Computed values

Within DD-PBE0 on HSE06 geometries, Cu_In in cubic In₂O₃ (charge 0, spin 1, on the In site with 6 O at a mean 2.18 Å, about S6 symmetry, nucleus: In with 6 O at 2.18 to 2.19 Å, 5.07 Å from the atom with the most spin, mean of 6 alike) (remark: the isotropic part lacks core polarization) is found to have an A_iso(¹¹⁵In) of -3.06 MHz and a ¹¹⁵In anisotropic HF coupling A_aniso (A∥ = A_iso + 2A_aniso) of 0.10 MHz.

Within r2SCAN on HSE06 geometries, the (Al_Ga + Oᵢ) complex in monoclinic InGaZnO₄ (#10) (Ga and Zn ordered in rows, charge +1, spin 1/2, about Cs symmetry, nucleus: In with 6 O at 2.16 to 2.24 Å, 4.62 Å from the atom with the most spin) (remark: the isotropic part lacks core polarization) is found to have an A_iso(¹¹⁵In) of -18.4 MHz and a ¹¹⁵In anisotropic HF coupling A_aniso (A∥ = A_iso + 2A_aniso) of 0.20 MHz.